{"compound": "SiF₄ adsorbed on monolayer WSe₂ (freestanding)", "system": "coverage 0.66 per nm², intact", "method": "rev-vdW-DF2//r2SCAN+rVV10", "remark": "not checked against measurements", "energy of adsorption, negative when adsorption is favorable [eV]": -0.19}
{"compound": "amorphous In-Ga-Zn oxide (In:Ga:Zn = 3:2:1)", "system": "O atom (neighbours Ga at 1.92 Å (which has 3 O), In at 2.13 Å (6 O), In at 2.16 Å (5 O); 3.0 Å from the defect) at an O vacancy (charge 0; the missing O was bonded to 3 In and 1 Ga; nearest metals Ga at 1.4 Å, In at 1.8 Å, In at 2.3 Å, In at 2.9 Å and Ga at 3.7 Å)", "method": "LAK ΔSCF on r2SCAN geometries", "remark": "not checked against measurements; a learned potential made the glass; the structure isn't a minimum in HSE06", "XPS chemical shift ΔE_b of the O 1s level relative to its mean in the defect-free film [eV]": -0.19}
{"compound": "reaction CoCp(CO)2* → CoCp(CO)* + CO* on Co(0001)", "method": "harmonic transition-state theory on optB88-vdW//rev-vdW-DF2", "remark": "the same calculation in rev-vdW-DF2 missed its lab check on barriers", "log10(k_f/s⁻¹) at 200 °C": 11.7, "log10(k_f/s⁻¹) at 300 °C": 12.0, "log10(k_f/s⁻¹) at 400 °C": 12.1, "log10 of the backward rate constant in site⁻¹ s⁻¹ at 300 °C and unit coverages": 7.7, "log10 of the reaction probability per gas-surface collision at 300 °C": 0.0}
{"compound": "(110)-oriented germanium in which every top surface atom carries one H atom", "system": "etch step (*Ge)(*GeH)2GeH + H2O(g) → (*Ge)(*GeH)2Ge(OH) + H2(g) (H2O replacing H), 1.36 nm² cell", "method": "HSE06-D3(BJ)//r2SCAN+rVV10 with a CCSD(T) cluster correction", "remark": "not checked against measurements", "E_ads of the reactant (negative if bound) [eV]": -0.12, "ΔE (separated reactants → separated products) [eV]": 0.04, "relative energy of the adsorbed product state (separated reactants = 0) [eV]": -0.01, "E_des of the gaseous product [eV]": 0.05}
{"compound": "α-cristobalite SiO₂ (101) with silanol number α_OH = 4.9 nm⁻² (single silanols)", "system": "surface O atom (bonded to H and Si, and to Zn of the adsorbate; donating an H bond to O; level with the adsorbate-free surface's top heavy atom; one of 2 alike) beside intact adsorbed ZnCl2, coverage 0.61 per nm²", "method": "PBEsol ΔSCF on r2SCAN+rVV10 geometries", "remark": "its lab check passed, but had no case like this", "O 1s core-electron binding energy (CEBE) from the adsorbate-free substrate's vacuum level on a scale anchored to one measured line [eV]": 539.13, "O 1s BE shift from the substrate signal [eV]": 1.18}
{"compound": "3C-SiC", "space_group": "F-43m", "system": "Mn on C's site, charge +2, 3 unpaired electrons, Mn relaxed off the site, like an interstitial beside a vacancy, no free-carrier scattering, 1e20 defects/cm³", "method": "HSE06 (partly with r2SCAN force constants) + T-matrix and Boltzmann transport", "remark": "the same calculation in r2SCAN missed its lab check on dopants that give free carriers; the defect's scattering is probably a little low; leaves out scattering by the defect's spin or reorientation; from a small supercell, whose images affect the defect strongly", "mean phonon scattering rate at 2 THz due solely to defect-induced IFC changes [ns⁻¹]": 0.52, "mean phonon scattering rate at 3 THz due solely to defect-induced IFC changes [ns⁻¹]": 3.8, "mean phonon scattering rate at 4 THz due solely to defect-induced IFC changes [ns⁻¹]": 26, "mean phonon scattering rate at 6 THz due solely to defect-induced IFC changes [ns⁻¹]": 120, "mean phonon scattering rate at 8 THz due solely to defect-induced IFC changes [ns⁻¹]": 200, "mean phonon scattering rate at 12 THz due solely to defect-induced IFC changes [ns⁻¹]": 150}
{"compound": "wurtzite gallium(III) nitride", "system": "V_N–B_Ga pair, charge +3, atom: N with 1 B at 1.52 Å and 3 Ga at 2.03 to 2.06 Å, 1.5 Å from the defect", "method": "r2SCAN", "N Bader charge q (ground state) [e]": -1.82, "shift in the QTAIM atomic charge of N from its value in the defect-free crystal [e]": -0.21}
{"compound": "α-AlF3(01-12) with one added AlF3 unit", "system": "reaction Al* + 3 F* → AlF3(g) at the added Al atom (originally bonded to 5 F), 1.92 nm² cell", "method": "HSE06-D3(BJ)//r2SCAN+rVV10", "remark": "not checked against measurements", "desorption energy of the etching product [eV]": 3.19}